When an ordered alloy with Si substituting for 1 of 2 Ge atoms in Ge (space group Fd-3m) (cell formula GeSi, SG F-43m, charge 0, tensile axis [111], other σ_ij = 0) is calculated with DFT-PBEsol (remark: not checked against measurements; earlier instabilities weren't tested), the ideal tensile strength (ITS, first local maximum in true stress) is 16.9 GPa, the engineering strain corresponding to the ideal tensile strength is 17.5 % and the relative change in theoretical tensile strength σ_th vs. the pure host is 24.6 %.